ZnF2 (Pbcn), Cu substituting for Zn, 12.5% Cu / DFT-r2SCAN / net magnetic moment of the simulation cell (spin only): 1 Bohr magnetons / maximum site-projected spin moment: 0.790 Bohr magnetons
MoSeTe (P63mc) / rev-vdW-DF2 / hole effective mass (harmonic mean over directions): 1.169 m0
Al3P2As (P3m1) / DFT-HSE06 / computed minimum direct band gap: 3.250 eV
Bi2Sb2Se3Te3, neutral antisite Te on the Se sublattice (Te_Se) (next to 3 Bi and 3 Sb) in a sheet, 20-atom cell / DFT-PBE / geometric thickness (center to center of the outermost atoms): 7.420 Å / mean outward displacement of first-shell atoms from the defect site: 0.083 Å / maximum host-atom displacement Δr_max: 0.162 Å